[r2SCAN+rVV10] MgCl2(10-14) facet, reaction Mg(dmae)* + Cl* + Hdmae(g) → Mg(dmae)2* + HCl(g) (dmae = 2-dimethylaminoethoxide) at a top Mg atom (originally bonded to 5 Cl), surface area of 1.56 nm² per cell (remark: not checked against measurements): reaction energy for uptake of the ligand = -0.40 eV
[r2SCAN+rVV10] MgSiO3 (amorphous), one Ne atom, at one cell's bottleneck, in a ring of 1 Mg, 4 Si and 5 O atoms, centred 1.77 Å from the nearest atom of the undisturbed glass, closest contact Ne to O 2.28 Å, at the transition state (remark: a learned potential made the glass): net charge on the Ne atom by Bader partitioning = -0.06 e, largest shift in position of a host atom = 0.55 angstrom, strain energy of the glass network = 0.63 eV
[ωB97X-D3(BJ)] gaseous P(OH)(OiPr)2⁺, doublet, cation of: hydroxydiisopropoxyphosphine: shortest distance from the central phosphorus atom to a ligand oxygen atom = 1.542 angstrom, longest P(center)–O(ligand) distance = 1.571 angstrom, θ_min(O–P–O) = 108 deg, maximum O-P-O angle = 110 deg
[binary-encounter-Bethe (BEB) theory on G0W0 levels//ωB97X-D3(BJ)] gaseous MoMeCl3, name: trichloro(methyl)molybdenum (remark: not checked against measurements): 70 eV total electron ionisation (EI) cross-section = 18.6 Å², 100 eV total electron ionisation (EI) cross-section = 17.9 Å², 200 eV total electron ionisation (EI) cross-section = 13.9 Å², 500 eV total electron ionisation (EI) cross-section = 8.04 Å², 1000 eV total electron ionisation (EI) cross-section = 4.83 Å²